Computed values

cation-codoped polar orthorhombic Hf0.5Zr0.5O2 containing Y (6.25% of cation sites) and W (3.12% of cation sites) (0 GPa, Zr15Hf14Y2WO64 quasirandom supercell, single configuration) was studied in LDA, where its mean static k value at fixed strain equals 23.5, its long-axis (a) static dielectric constant, strain-clamped equals 20.7, its low-frequency dielectric constant along [010], clamped cell equals 26.0 and its static dielectric constant along the polar c axis at fixed strain equals 23.7.
Within HSE06, tetragonal (P42/nmc) Hf0.25Zr0.75O2 doped with 3.12 at.% Si (cation basis) (0 GPa, Zr24Hf7SiO64 quasirandom supercell, single configuration) (remark: the same calculation in r2SCAN+rVV10 missed its lab check) is found to have a mean static k value at fixed strain of 51.2, a minimum principal value of the static relative permittivity tensor at fixed strain of 19.6, a second-largest principal static permittivity at constant strain of 66.5 and a largest principal low-frequency dielectric constant, clamped (fixed strain) of 67.7.
Within LDA, (Sc, F) co-substituted perovskite BaTiO3 (1 Sc on Ti sites and 1 F on O sites per 8 formula units) (lowest-energy config. found, zero-stress cell, s.g. Cm, pc axes a ≤ b ≤ c, monodomain, const. strain, 0 K) (remark: the same calculation in r2SCAN+rVV10 missed its lab check; the cell is polar, so this may be a frozen ferroelectric's response) is found to have a mean static relative permittivity of 73.1, a static dielectric tensor component εaa of 89.9, a static permittivity εb of 89.9 and a static permittivity parallel to the c axis of 39.6.
P42/nmc Hf0.5Zr0.5O2 containing 3.12 cation% Ga, 3.12 cation% Sc and compensating vacancies on 1.56% of O sites (0 GPa, Hf15Zr15GaScO63 quasirandom supercell, single configuration) was studied in r2SCAN (remark: the same calculation in r2SCAN+rVV10 missed its lab check; the tetragonal cell is distorted, and is tetragonal only on average), where its mean static k value at fixed strain equals 45.9, its minimum principal value of the static relative permittivity tensor at fixed strain equals 19.5, its second-largest principal static permittivity at constant strain equals 43.3 and its largest principal low-frequency dielectric constant, clamped (fixed strain) equals 74.7.
tetragonal (P42/nmc) HfO2 with V on 12.5% of the cation sites and N on 6.25% of the anion sites (stress-free, one quasi-random Hf28V4O60N4 cell) was studied in r²SCAN+rVV10 (remark: this method missed its lab check; the tetragonal cell is distorted, and is tetragonal only on average), where its mean static k value at fixed strain equals 34.3, its minimum principal value of the static relative permittivity tensor at fixed strain equals 19.4, its second-largest principal static permittivity at constant strain equals 38.6 and its largest principal low-frequency dielectric constant, clamped (fixed strain) equals 44.8.
Within HSE06, polar orthorhombic (Pca21) Hf0.5Zr0.5O2 with C on 3.12% of the anion sites and compensating vacancies on 3.12% of the O sites (stress-free, one quasi-random Hf16Zr16C2O60 cell) is found to have a mean static k value at fixed strain of 24.0, a long-axis (a) static dielectric constant, strain-clamped of 20.7, a low-frequency dielectric constant along [010], clamped cell of 25.2 and a static dielectric constant along the polar c axis at fixed strain of 26.2.
In-doped rutile TiO2 with 1 In replacing Ti and 1 interstitial H per 16 formula units (minimum-energy configuration among those tried, relaxed to σ = 0, SG P1, ideal rutile axes a ≤ b, one domain, 0 K, constant strain) was studied in PBEsol (remark: the same calculation in r2SCAN+rVV10 missed its lab check; the rutile cell can't hold a distortion that may lower it; the cell is polar, so this may be a frozen ferroelectric's response; undoped rutile TiO2 comes out much too soft), where its mean static relative permittivity equals 240, its static dielectric tensor component εaa equals 156, its static permittivity εb equals 195 and its static permittivity parallel to the c axis equals 368.
Within LDA, magnesium-doped tetragonal HfO2 (P42/nmc), 3.12% of cation sites, with O vacancies on 1.56% (compensating) plus 3.12% (uncompensated) of O sites (0 GPa, Hf31MgO61 quasirandom supercell, single configuration) (remark: the same calculation in r2SCAN+rVV10 missed its lab check; the tetragonal cell is distorted, and is tetragonal only on average; the cell is held, and may deform if free; linear only in small fields; functionals disagree widely; the atoms moved further after the cell was relaxed, which leaves some stress) is found to have a mean static k value at fixed strain of 30.3, a minimum principal value of the static relative permittivity tensor at fixed strain of 20.3, a second-largest principal static permittivity at constant strain of 29.9 and a largest principal low-frequency dielectric constant, clamped (fixed strain) of 40.7.
Within HSE06, polar orthorhombic (Pca21) HfO2 with Ba on 6.25% of the cation sites and Ta on 12.5% of the cation sites (stress-free, one quasi-random Hf26Ta4Ba2O64 cell) is found to have a mean static k value at fixed strain of 24.8, a long-axis (a) static dielectric constant, strain-clamped of 21.6, a low-frequency dielectric constant along [010], clamped cell of 27.5 and a static dielectric constant along the polar c axis at fixed strain of 25.2.
HfO2:La (monoclinic P21/c, 12.5 cat.% La, compensating V_O at 3.12% of O sites, dopants sequentially filling adjacent cation planes ⊥ polar-phase c axis) (Hf28La4O62 supercell, cell shape and volume relaxed to zero stress) was studied in LDA, where its mean static k value at fixed strain equals 19.5, its minimum principal value of the static relative permittivity tensor at fixed strain equals 16.6, its second-largest principal static permittivity at constant strain equals 20.2 and its largest principal low-frequency dielectric constant, clamped (fixed strain) equals 21.6.
Within PBEsol, a rutile cell of 16 TiO2 formula units with substitution of 1 In for Ti and 1 Cl for O (minimum-energy arrangement among those tried, cell and ions relaxed to zero stress, Cm, a ≤ b along the undistorted rutile axes, single-domain state, fixed cell, 0 K) (remark: the same calculation in r2SCAN+rVV10 missed its lab check; the rutile cell can't hold a distortion that may lower it; a very soft mode makes the permittivity uncertain along one axis; the cell is polar, so this may be a frozen ferroelectric's response; undoped rutile TiO2 comes out much too soft) is found to have a mean static relative permittivity of 236, a static dielectric tensor component εaa of 94.1, a static permittivity εb of 88.6 and a static permittivity parallel to the c axis of 530.
monoclinic (P21/c) ZrO2 with La on 3.12% of the cation sites, Sc on 3.12% of the cation sites and compensating vacancies on 1.56% of the O sites (stress-free, one quasi-random Zr30LaScO63 cell) was studied in r2SCAN, where its mean static k value at fixed strain equals 20.5, its minimum principal value of the static relative permittivity tensor at fixed strain equals 17.3, its second-largest principal static permittivity at constant strain equals 21.6 and its largest principal low-frequency dielectric constant, clamped (fixed strain) equals 22.7.